Within r2SCAN with HSE06 band edges, V3Si on GaN(000-1) (remark: this method failed its lab check) is found to have an n-type Schottky barrier height of 0.71 eV and a p-type Schottky barrier height of 2.44 eV. a V contact on ZnO (10-10) was studied in r2SCAN, where its γ_int equals -1.05 J/m^2.